When tetragonal Sr2Y2O5 (P4/mmm) is calculated with DFT-r2SCAN, the formation energy is -3.3 eV/atom.

When triclinic Cu2HgGeSe2Te2 (P1) is calculated with PET-MAD-S 1.6 (machine-learned potential), the formation energy is -0.2 eV/atom.

When monoclinic Na2Al2SeS3 (C2) is calculated with PBEsol+D3, the formation energy is -1.4 eV/atom.

When Ti2VPt (Ama2) is calculated with DFT-HSE06, the formation energy is -0.7 eV/atom.

When hexagonal VS (P6_3mc) is calculated with DFT-PBEsol, the formation energy is -0.5 eV/atom. As measured, VS (phase not stated) has a formation enthalpy of -45 kcal/mol (298 K).

When ZrGe2 (P6222) is calculated with DFT-r2SCAN, the formation energy is -0.5 eV/atom.

When PdCu2Cd2 (R-3m) is calculated with DFT-PBEsol, the formation energy is -0.1 eV/atom.

We ran DFT (LDA) on CaInCl6 (Fm-3m) and found that its formation energy is -1.5 eV/atom.

We ran WC on RbBaRhF6 (F-43m) and found that its formation energy is -2.6 eV/atom.

We ran DFT-PBEsol on trigonal Nb2Co8NiTi (P3m1) and found that its formation energy is -0.2 eV/atom.

When hexagonal Zr6GaSi (P-6m2) is calculated with optB88-vdW (remark: doubtful: it includes the strain energy of another functional's geometry), the formation energy is -0.3 eV/atom.

We ran DFT-PBEsol on tetragonal Sc3MnPd4 (P4/mmm) and found that its formation energy is -0.6 eV/atom.

We ran MACE-MPA-0 (machine-learned potential) on tetragonal Hf4Fe3Ir (P4/mmm) and found that its formation energy is -0.5 eV/atom.

We ran MACE-MPA-0 (machine-learned potential) on HfTiFe3Sb2 (P1) and found that its formation energy is -0.3 eV/atom.

We ran PET-MAD-S 1.6+D3(BJ) (machine-learned potential) on tetragonal K2CaBr4 (I4/mmm) and found that its formation energy is -2.3 eV/atom.

When monoclinic MnCoSi2 (P2_1) is calculated with DFT-r2SCAN (remark: doubtful: it includes the strain energy of another functional's geometry), the formation energy is -0.3 eV/atom.

When monoclinic PbGe2Br6 (C2/m) is calculated with DFT (LDA), the formation energy is -0.9 eV/atom.

We ran rev-vdW-DF2 on monoclinic WSn3S6Se2 (Pm) and found that its formation energy is -0.5 eV/atom.

We ran optB88-vdW on TiVGe2Si2 (F222) and found that its formation energy is -0.2 eV/atom.

When orthorhombic Ag2SnSe2Te (Cmc2_1) is calculated with GAM, the formation energy is -0.2 eV/atom.

When Ca2Pd3AgGa4 (P-4m2) is calculated with MACE-MPA-0 (machine-learned potential), the formation energy is -0.6 eV/atom.

We ran DFT-PBEsol on rhombohedral In3Al4As4Sb3 (R3m) and found that its formation energy is -0.2 eV/atom.

We ran DFT-r2SCAN on rhombohedral In5B3As5Sb3 (R3m) and found that its formation energy is 0.3 eV/atom.

We ran DFT-r2SCAN on monoclinic ZrMo2SnSe8 (P2/m) (remark: doubtful: it includes the strain energy of another functional's geometry) and found that its formation energy is -0.6 eV/atom.

When ZrNbF6 (Fm-3m) is calculated with SCAN (remark: doubtful: it includes the strain energy of another functional's geometry), the formation energy is -3.2 eV/atom.

We ran DFT-HSE06 on tetragonal MgCoIr2B (P4/mmm) and found that its formation energy is -0.2 eV/atom.

When hexagonal V4GaGeC2 (P-6m2) is calculated with AM05, the formation energy is -0.6 eV/atom.

When monoclinic AuHg2GaSe3S (Cm) is calculated with PET-OMat-S (machine-learned potential), the formation energy is -0.3 eV/atom.

When orthorhombic MgIn2GaSn2 (Ibam) is calculated with DFT-PBEsol, the formation energy is 0.0 eV/atom.

When tetragonal FePt4Zn (P4/mmm) is calculated with DFT-r2SCAN, the formation energy is -0.4 eV/atom.

We ran DFT-PBEsol on tetragonal FeRh3Al2 (P4/mmm) and found that its formation energy is -0.7 eV/atom.

When YS2 (C2/m) is calculated with r2SCAN+D3(BJ), the formation energy is -2.1 eV/atom.